First-principles data

compound & symmetry & case & method & result \\
\hline
In8NiSe6 & Pnnm & - & HSE06 & theoretical E_g 0.00 eV \\
Be3O4Zn & P-43m & - & r2SCAN & mean atomic volume 8.0 Å^3/atom \\
AlLa3S6SeZn & P6_3 & - & HSE06 & theoretical E_g 2.63 eV \\
NiSi2Sm & Cmcm & - & r2SCAN & formation energy -0.87 eV per atom \\
PaPd6Bi & P4/mmm & - & r2SCAN & formation energy -0.53 eV per atom \\
IrLa2Si3 & P6/mmm & neutral vacancy on the lanthanum sublattice, La-rich limit & r2SCAN+rVV10 & formation enthalpy 5.03 eV \\
wurtzite-derived Mg2SbN3 & Cmc21 & - & r2SCAN & B_0 125 GPa \\
Ag2BaSiTe4 & I-42m & - & r2SCAN+rVV10 & mass density 5.86 g/cc; energy relative to the most stable decomposition products 16 meV per atom; cohesive energy (E_coh) 3.52 eV per atom \\